Calculations on InORbSe [Pmc21, orthorhombic] with r2SCAN+rVV10 yield a formation energy of -1.37 eV/atom.
With DFT-r2SCAN, we obtain for AsAu2Mg2Sb [Pm, monoclinic] a formation energy of -0.45 eV/atom.
Calculations on CoScZnZr [P4mm, tetragonal] with DFT-r2SCAN yield a formation energy of -0.34 eV/atom.
With DFT-r2SCAN, we obtain for CuNiSi2Zr [I-4m2, tetragonal] a formation energy of -0.70 eV/atom.
With r2SCAN+rVV10, we obtain for BaMg2Sb2 [I4/mmm, tetragonal] a formation energy of -0.92 eV/atom.
Calculations on C4H8Cl3MnN [Cmc21, orthorhombic] with r2SCAN+rVV10 yield a formation energy of -0.49 eV/atom.
Calculations on CSc2Si [C2/c, monoclinic] with DFT-r2SCAN yield a formation energy of -0.65 eV/atom.
Calculations on Ru2Si2Tm [I4/mmm, tetragonal] with DFT-r2SCAN yield a formation energy of -0.97 eV/atom.
Calculations on Tl3OF [P21/m] with r2SCAN+rVV10 yield a formation energy of -1.06 eV/atom.
With DFT-r2SCAN, we obtain for AsCGeSc4 [I4mm, tetragonal] a formation energy of -1.00 eV/atom.
With DFT-r2SCAN, we obtain for AsSeY [P4/nmm, tetragonal] a formation energy of -1.64 eV/atom.
Calculations on C15 LaNi2 with DFT-r2SCAN yield a formation energy of -0.25 eV/atom. When LaNi2 (phase not stated) is measured, the formation enthalpy is -59.9 kJ/mol, or -0.207 eV/atom.
Calculations on RuZr3 [P4/mmm, tetragonal] with DFT-r2SCAN yield a formation energy of -0.32 eV/atom.
Calculations on SrAu4Ga8Si [P4mm] with DFT-r2SCAN yield a formation energy of -0.34 eV/atom.
Calculations on BMn5Pd15 [P4/mmm, tetragonal] with DFT-r2SCAN yield a formation energy of -0.36 eV/atom.
With DFT-r2SCAN, we obtain for Al2EuGa2 [I4/mmm, tetragonal] a formation energy of -0.49 eV/atom.
With r2SCAN+U, we obtain for O4PrU [R-3m, rhombohedral] a formation energy of -3.70 eV/atom.
With DFT-r2SCAN, we obtain for CoMoTa2 [Fm-3m, cubic] a formation energy of -0.15 eV/atom.
Calculations on Hf2Pt [Fd-3m, cubic] with DFT-r2SCAN yield a formation energy of -0.85 eV/atom.
With DFT-r2SCAN, we obtain for AgSi3Sr [I4mm, tetragonal] a formation energy of -0.18 eV/atom.
With DFT-r2SCAN, we obtain for Rb2CuAgH4 [Fddd] a formation energy of -0.14 eV/atom.
With DFT-r2SCAN, we obtain for Li2Mo4O13 [P-1, triclinic] a formation energy of -2.15 eV/atom.
With r2SCAN+U+rVV10, we obtain for RbMnI2Cl [P4/mmm] a formation energy of -1.40 eV/atom.
Calculations on Hg2NiTeO6 [R-3] with r2SCAN+U yield a formation energy of -0.91 eV/atom.